{"compound": "oxygen vacancy in amorphous In–Ga–Zn–O (In:Ga:Zn = 2:3:1)", "system": "O bonded to In ×1, Ga ×1 and Zn ×1, mean of such sites", "method": "DFT-r2SCAN", "remark": "a learned potential made the glass; not checked against measurements", "E − ⟨E⟩ over O sites at q = +2 [eV]": 0.01}
{"compound": "reaction Ir(CO)(N2)(g) + e⁻ → Ir(N2)⁻(g) + CO⁺(g) + e⁻", "method": "PBE0-D3(BJ)//ωB97X-D3(BJ)", "remark": "not checked against measurements; a ground state's spin is unsure", "minimum energy thermochemically required for the reaction at 0 K [eV]": 15.81}
{"compound": "ZnInGaO4 (indium gallium zinc oxide)", "space_group": "R3m, no. 160", "system": "substitutional titanium on the gallium site", "method": "DD-RSH-CAM", "nearest-neighbour Ti–O distance, charge state +1 [Å]": 1.85, "off-center distance of the Ti dopant, charge state +1 [Å]": 0.01, "nearest-neighbour Ti–O distance, charge state 0 [Å]": 1.90, "off-center distance of the Ti dopant, charge state 0 [Å]": 0.06}
{"compound": "bare (110)-oriented tantalum surface", "system": "ordered monolayer of the thiol C2H6S (R-SH → RS* + ½ H2, R = ethyl), packing density 3.72 molecules/nm², 2 per supercell", "method": "optB88-vdW on rev-vdW-DF2 geometries", "remark": "not checked against measurements; noisy by about 0.05 eV", "work function of the bare surface [eV]": 4.99}